Compound; Space group; System; Functional; Remark; Result
Sn4PbSe5; I4/mmm; +2.4% [100] uniaxial strain, lateral dimensions fixed; PET-OMAD-S (machine-learned potential); -; "strain energy 3.592 meV per atom; longitudinal stress in uniaxial tension (+) or compression (−) 1.721 GPa"
BaSrTiPbO6; Pmm2; +0.8% biaxial strain in the (001) plane; PET-OMat-S (machine-learned potential); -; "strain energy 1.342 meV per atom; mean biaxial stress (tension positive) 1.765 GPa"
AuNa3O; Pm-3m; -; PW91; -; "Voigt–Reuss–Hill shear modulus 20.41 GPa; Hill-averaged Young's modulus 50.49 GPa; elastic stiffness c11 62.86 GPa; elastic stiffness c12 16.54 GPa; elastic stiffness c44 18.76 GPa"
Ni2CuS4; Fd-3m; -; SevenNet-0 (machine-learned potential); -; lowest zone-centre optic mode frequency (negative when imaginary) 80.83 1/cm
NbRuSr2O6; I4/m; under biaxial strain of -3% in the (001) plane; SevenNet-l3i5 (machine-learned potential); -; "strain energy 19.21 meV per atom; mean biaxial stress (tension positive) -7.870 GPa"
W3Nb2TaC5; Cm; under biaxial strain of -1% in the (010) plane; r²SCAN; -; "largest C–ligand distance in the first coordination shell 2.257 Å; perpendicular strain ε⊥ along the (010) normal 0.682 %"
wurtzite BN; -; uniaxial strain ε = +2% along [1-100]; GGA-PBE; -; "strain energy 6.441 meV per atom; longitudinal stress in uniaxial tension (+) or compression (−) 17.20 GPa"
GeSb2Se4; -; 2D sheet; SCAN; doubtful; valence band maximum below the vacuum level 5.88 eV